| Crystal | Symmetry | System | Method | Remark | Result |
|---|---|---|---|---|---|
| β-Si3N4(10-10) surface terminated with 4.5 NH2 and 4.5 NH per nm² | - | band of the rock of CH3 bonded to N (the highest in wavenumber of 3 such; 3 modes per cell) at the reacting site after the step N-H* + Hf(NMe2)4 → N-Hf(NMe2)3* + HNMe2, 1.3 nm² cell | DFT-PBEsol | such values missed their lab check in r2SCAN+rVV10; the product may have lower forms | harmonic wavenumber (intensity-weighted mean) 1223 cm-1 |
| amorphous InGaZnO4 with no adsorbates | - | band of the symmetric C-H stretch of CH3 bonded to Al (the higher in wavenumber of 2 such; one mode per cell) at the reacting site before the step AlMe2* → AlMe* + Me* (earlier: AlMe3 monomer dissociates at its bond to Me), 1.2 nm² cell | r²SCAN+rVV10 | such values missed their lab check in r2SCAN+rVV10; one small patch, and a learned potential made the glass | harmonic wavenumber 2989 cm-1; anharmonic wavenumber (Morse estimate) 2860 cm-1; harmonic wavenumber with D in place of H 2148 cm-1 |
| hydrogen-terminated silicon (100)-(2×1) with one hydrogen atom at each end of every dimer | - | band of the C-H stretch of CH2 bonded to C and N (the 4th highest in wavenumber of 4 such; one mode per cell) at the reacting site after the step Si-H* + Hf(NEt2)4 → Si-Hf(NEt2)3* + HNEt2, 1.2 nm² cell | DFT-PBEsol | the product may have lower forms | harmonic wavenumber 2739 cm-1 |
| SiO2 (amorphous, surface OH: 4.1 nm⁻²) | - | band of the bend of OH bonded to Si (the highest in wavenumber of 3 such; one mode per cell) at the reacting site before the step O-H* + SiMe2(NMe2)2 → O-SiMe(NMe2)2* + CH4, 1.5 nm² cell | DFT-PBEsol | such values missed their lab check in r2SCAN+rVV10; one small patch, and a learned potential made the glass | harmonic wavenumber 1176 cm-1 |
| hexagonal La2O3 | - | Al on the La site neighboring Al on the La site, charge 0, Ci but nearly C2h symmetry, local vibrational mode: the 2nd highest of 7 | DFT-r2SCAN | its lab check passed, but had no case like this | harmonic wavenumber 728 cm-1 |
| α-Ge | - | Li interstitial neighboring substitutional In, at the measured lattice, charge 0, C3v symmetry, local vibrational mode: the highest of 2, mainly a stretch of In-Li | DFT-HSE06 | - | harmonic wavenumber (64-site cell, one k-point) 368 cm-1 |
| clean GaN(10-10) slab | - | band of the Hf-N stretch of N bonded to two C and Hf (mixed with the rock of CH3 bonded to N; one mode per cell) at the reacting site after the step Hf(NMe2)4 → Hf(NMe2)3* + NMe2*, 1.0 nm² cell | rev-vdW-DF2 | the product may have lower forms | harmonic wavenumber 500 cm-1 |
| bixbyite In2O3 | - | Ga on the In site neighboring C on the O site, charge +2, C1 symmetry, local vibrational mode: the 2nd highest of 3 found about its light atoms | HSE06 at r²SCAN's lattice | its lab check passed, but had no case like this | harmonic wavenumber 1438 cm-1 |
| H-saturated Si0.5Ge0.5(100)-(2×1) with one H per dimerized surface atom | - | band of the Ge-H stretch of GeH bonded to Ge and two Si (one mode per cell) at the reacting site before the step Si-H* + Hf(NEtMe)4 → Si-Hf(NEtMe)3* + HNEtMe, 1.2 nm² cell | r²SCAN+rVV10 | one random arrangement of the alloy | harmonic wavenumber 2064 cm-1; anharmonic wavenumber (Morse estimate) 1983 cm-1; harmonic wavenumber with D in place of H 1469 cm-1 |
| uncovered (111) face of iridium | - | band of the symmetric Ta-Cl stretch of Cl bonded to Ir and Ta (one mode per cell) at the reacting site after the step TaCl5 → TaCl4* + Cl*, 1.0 nm² cell | rev-vdW-DF2 | such values missed their lab check in r2SCAN+rVV10; the product may have lower forms | harmonic wavenumber 301 cm-1 |
| uncovered (110) face of tungsten | - | band of the bend of CH bonded to two C and two W (mixed with the bend of CH bonded to two C and W; the highest in wavenumber of 5 such; 2 modes per cell) at the reacting site after the step RuCp2 → Ru(C5H5)* + C5H5*, 1.1 nm² cell | DFT-PBEsol | such values missed their lab check in r2SCAN+rVV10; the product may have lower forms | harmonic wavenumber (intensity-weighted mean) 1247 cm-1 |
| fluorite CaF2 | - | Y on the Ca site neighboring O on the F site, charge 0, C3v symmetry, local vibrational mode: the highest of 2, mainly a stretch of Y-O | RPBE at r²SCAN's lattice | - | harmonic wavenumber 565 cm-1 |
| surface-hydroxylated α-Al2O3(0001) with bridge-bonded OH at an areal density of 15.3 nm⁻² | - | band of the bend of OH bonded to two Al (the 5th highest in wavenumber of 7 such; 2 modes per cell) at the reacting site before the step O-H* + (O)2MoF4* → (O)3MoF3* + HF (earlier: MoF6 binds at O-H and loses F as HF, then the grafted group loses F as HF to another O-H), 1.4 nm² cell | DFT-PBEsol | such values missed their lab check in r2SCAN+rVV10; less sure, as it couples to atoms that were held | harmonic wavenumber (intensity-weighted mean) 771 cm-1 |
| CuAu-I ordered InGaAs2 | P-4m2 | Si on In's site next to Zn on Ga's site, In and Ga in alternate (001) planes (the real alloy is mostly random), charge 0, C1 symmetry, local vibrational mode: the 2nd highest of 3 | HSE06 at r²SCAN's lattice | - | harmonic wavenumber (64-site cell, one k-point) 363 cm-1 |
| 2H-MoS2 | - | H interstitial neighboring O on the S site, 2H polytype, at the measured lattice, charge 0, Cs symmetry, local vibrational mode: the highest of 4, mainly a stretch of O-H | DFT-HSE06 | - | harmonic wavenumber 3702 cm-1 |
| (2×2)-O/Ru(0001), 0.25 ML in hcp hollow sites | - | band of the antisymmetric deformation of CH3 bonded to C (the higher in wavenumber of 2 such; 3 modes per cell) at the reacting site after the step ZnEt2 → ZnEt* + Et*, 1.0 nm² cell | r²SCAN+rVV10 | such values missed their lab check in r2SCAN+rVV10; the product may have lower forms | harmonic wavenumber (intensity-weighted mean) 1483 cm-1; harmonic wavenumber with D in place of H 1068 cm-1 |
| hafnium oxide (HfO2) | Pca21 | Sc on the Hf site neighboring C on the O site, charge +2, at a 3-fold site of O, C1 symmetry, local vibrational mode: the highest of 2 | PBEsol at r²SCAN's lattice | its lab check passed, but had no case like this | harmonic wavenumber 1072 cm-1 |
| romarchite (SnO) | - | H interstitial neighboring F on the O site, charge +2, C1 symmetry, local vibrational mode: the highest of 3, mainly a stretch of O-H | HSE06 at r²SCAN's lattice | - | harmonic wavenumber (72-site cell, one k-point) 3440 cm-1 |
| ZrSiO4 | I41/amd | interstitial H, charge +1, C1 symmetry, local vibrational mode: the highest of 4, mainly a stretch of O-H | RPBE at r²SCAN's lattice | rough, as the stretch pulls hard on its neighbours | harmonic wavenumber 3022 cm-1 |
| 3C-SiC | F-43m | B on C's site next to B on Si's site, 3C polytype, charge 0, C3v symmetry, local vibrational mode: the only one, mostly of atoms other than the defect's B and B, 2-fold degenerate, in a phonon gap | PBEsol at r²SCAN's lattice | its lab check passed, but had no case like this | harmonic wavenumber 661 cm-1 |
| zinc-blende GaAs | F-43m | interstitial Li, charge +1, Td symmetry, local vibrational mode: the only one, 3-fold degenerate | RPBE at r²SCAN's lattice | - | harmonic wavenumber (64-site cell, one k-point) 389 cm-1 |
| 2H-AlN | - | N self-interstitial neighboring the N self-interstitial, charge +2, Cs symmetry, local vibrational mode: the 2nd highest of 4, shared by the defect's N and N | RPBE at r²SCAN's lattice | - | harmonic wavenumber 1327 cm-1 |
| ZB InP | - | P-on-In antisite defect neighboring Be on the In site, charge -1, Cs symmetry, local vibrational mode: the 13th highest of 13 found about its light atoms, mainly a stretch of P-P, in a phonon gap | DFT-r2SCAN | its lab check passed, but had no case like this; further local modes may be missing; the cell may be too small | harmonic wavenumber 193 cm-1 |
| bare Rh(111) | - | band of the C-C stretch of CH bonded to two C and Ru (the higher in wavenumber of 2 such; 2 modes per cell) at the reacting site after the step RuCp2 → Ru(C5H5)* + C5H5*, 1.0 nm² cell | rev-vdW-DF2 | such values missed their lab check in r2SCAN+rVV10; the product may have lower forms | harmonic wavenumber (intensity-weighted mean) 1340 cm-1 |
| cubic GaSb | - | H interstitial neighboring a Ga vacancy, charge -2, C3v symmetry, local vibrational mode: the highest of 2, mainly a stretch of Sb-H | RPBE at r²SCAN's lattice | - | harmonic wavenumber (64-site cell, one k-point) 1753 cm-1 |
| B1 MgO | - | H interstitial neighboring F on the O site, charge 0, C3v symmetry, local vibrational mode: the highest of 2, 2-fold degenerate | RPBE at r²SCAN's lattice | - | harmonic wavenumber 1654 cm-1 |
| zincblende GaP | - | O on the P site neighboring N on the P site, charge 0, Cs symmetry, local vibrational mode: the highest of 5 | PBEsol at r²SCAN's lattice | - | harmonic wavenumber (64-site cell, one k-point) 484 cm-1 |